Computed values

V2Mg2LiNaO8 (space group Amm2, #38) | rSCAN (remark: doubtful: it includes the strain energy of another functional's geometry) | energy of mixing from LiMgVO4 and NaMgVO4 in the Cmcm structure 15.97 meV/atom